Formula  Space group  Case  Functional  Remark  Result
Cu₂ZnAlSe₄  I4̄2m  neutral Se self-interstitial, supercell of 32 atoms  PBEsol  -  density of states N(E) averaged over approximately E_F ± 0.4 eV 0.454 states/eV per atom
CaZn4Al2  I4/mmm  neutral Ca vacancy, 28-atom cell  MS-PBEl  -  density of states N(E) averaged over approximately E_F ± 0.4 eV 0.331 states/eV per atom
La₂PdCu₃Sn₄  C222  Bi incorporated on the Sn sublattice (site 2 of 3), substitution level 1/12  HSE06  -  density of states N(E) averaged over approximately E_F ± 0.4 eV 0.345 states/eV per atom
HfNi₂As₂  P3̄m1  Co incorporated on the Ni sublattice, substitution level 1/12  PBEsol  -  density of states N(E) averaged over approximately E_F ± 0.4 eV 0.636 states/eV per atom
AuAg₂Sn  P4/mmm  -  PBEsol  -  density of states N(E) averaged over approximately E_F ± 0.4 eV 0.308 states/eV per atom
Ta3W2Fe  P4/mmm  neutral Fe-on-Ta antisite (8-fold site), 24-atom cell  r2SCAN+rVV10  -  density of states N(E) averaged over approximately E_F ± 0.4 eV 0.662 states/eV per atom; near-E_F spin polarization 28.93 %; net spin magnetization integrated over the cell 4.737 μ_B; highest spin magnetic moment among all atomic sites 2.394 μ_B
Ni₄Si  I4/m  Zn incorporated on the Ni sublattice, 4.17% Zn doping  HSE06  -  density of states N(E) averaged over approximately E_F ± 0.4 eV 0.560 states/eV per atom
NaCl-type InSe  -  -  PBEsol  -  density of states N(E) averaged over approximately E_F ± 0.4 eV 0.436 states/eV per atom
C14 Be₂W  P6₃/mmc  neutral Be vacancy (site 1 of 2), supercell of 36 atoms  PBEsol  -  density of states N(E) averaged over approximately E_F ± 0.4 eV 0.293 states/eV per atom
CdCu₂O₃  Pmmn  -  OFR2  -  density of states N(E) averaged over approximately E_F ± 0.4 eV 0.293 states/eV per atom
Ca₂Zn₂In  P4/mbm  Pb incorporated on the In sublattice, substitution level 1/6  HSE06  -  density of states N(E) averaged over approximately E_F ± 0.4 eV 0.490 states/eV per atom
TaPd  P4/nmm  Ti incorporated on the Pd sublattice, substitution level 1/16  HSE06  -  density of states N(E) averaged over approximately E_F ± 0.4 eV 0.480 states/eV per atom
Y2AuCuSi2  P-6m2  Zn substituting for Cu, 1 in 4  SOGGA  -  density of states N(E) averaged over approximately E_F ± 0.4 eV 0.482 states/eV per atom
Pd₂Ge  P31m  As incorporated on the Pd sublattice (11-fold site), substitution level 1/18  HSE12  -  density of states N(E) averaged over approximately E_F ± 0.4 eV 0.166 states/eV per atom
SrMg₂Ag₉  C2/m  Cd incorporated on the Ag sublattice (site 1 of 3), substitution level 1/27  PBEsol  -  density of states N(E) averaged over approximately E_F ± 0.4 eV 0.346 states/eV per atom
Hf₂CoAu  P2₁/m  -  r2SCAN  -  density of states N(E) averaged over approximately E_F ± 0.4 eV 0.575 states/eV per atom
BaSrZn₂  R3m  neutral Zn self-interstitial, supercell of 28 atoms  optPBE-vdW  -  density of states N(E) averaged over approximately E_F ± 0.4 eV 0.975 states/eV per atom
CrPdAs  P6̄2m  -  HSE12s  -  density of states N(E) averaged over approximately E_F ± 0.4 eV 0.275 states/eV per atom; near-E_F spin polarization 19.11 %; highest spin magnetic moment among all atomic sites 3.702 μ_B
ZrNbCN  P3m1  Pb incorporated on the Zr sublattice (site 3 of 3), substitution level 1/12  vdW-DF3-opt2  -  density of states N(E) averaged over approximately E_F ± 0.4 eV 0.304 states/eV per atom
Sc₄RuRh₂Sn  R3̄m  Zn incorporated on the Sn sublattice, substitution level 1/4  BEEF-vdW  -  density of states N(E) averaged over approximately E_F ± 0.4 eV 0.548 states/eV per atom
La4PtSeS2  P2/m  P substituting for Se, 1 in 4  HSE06  -  density of states N(E) averaged over approximately E_F ± 0.4 eV 0.505 states/eV per atom
Zr₂Sb  I4/mmm  neutral Zr vacancy (8-fold site), supercell of 30 atoms  HSE06  -  density of states N(E) averaged over approximately E_F ± 0.4 eV 0.572 states/eV per atom
LaRuGe3  I4mm  -  rev-vdW-DF2  -  density of states N(E) averaged over approximately E_F ± 0.4 eV 0.382 states/eV per atom
TiTaNiAu  P4mm  -  HSE12s  -  density of states N(E) averaged over approximately E_F ± 0.4 eV 0.386 states/eV per atom
Fe₅Ge₃  P6₃/mcm  Ni incorporated on the Fe sublattice (8-fold site), substitution level 1/20  HSE06  -  density of states N(E) averaged over approximately E_F ± 0.4 eV 0.343 states/eV per atom; near-E_F spin polarization -23.41 %; net spin magnetization integrated over the cell 54.24 μ_B; highest spin magnetic moment among all atomic sites 3.170 μ_B
LaPd₈In₂  P1̄  Au incorporated on the Pd sublattice (site 4 of 4), substitution level 1/24  MS0  -  density of states N(E) averaged over approximately E_F ± 0.4 eV 0.434 states/eV per atom
La2RhZn3  Pmm2  Cu substituting for Rh, 1 in 4  PBEsol  -  density of states N(E) averaged over approximately E_F ± 0.4 eV 0.750 states/eV per atom
LaN₂  I4/mmm  C incorporated on the N sublattice, 2.5% C doping  HSE06  doubtful: the cells may differ in a second way, such as a distortion that only some of them made, so their differences needn't come from the stated change  density of states N(E) averaged over approximately E_F ± 0.4 eV 0.350 states/eV per atom
CrCu₃Se₄  P4̄3m  Ga incorporated on the Cr sublattice, substitution level 1/4  PBEsol  -  density of states N(E) averaged over approximately E_F ± 0.4 eV 0.337 states/eV per atom; near-E_F spin polarization 42.56 %; net spin magnetization integrated over the cell 1 μ_B; highest spin magnetic moment among all atomic sites 0.565 μ_B
TiCoSi  P31m  Re incorporated on the Si sublattice (next to 6 Co and 3 Ti), substitution level 1/9  PBEsol  -  density of states N(E) averaged over approximately E_F ± 0.4 eV 0.816 states/eV per atom
CoNiGe  Pmc21  -  r2SCAN  -  density of states N(E) averaged over approximately E_F ± 0.4 eV 0.773 states/eV per atom
PtSTe  C2/m  -  rev-vdW-DF2  -  density of states N(E) averaged over approximately E_F ± 0.4 eV 0.291 states/eV per atom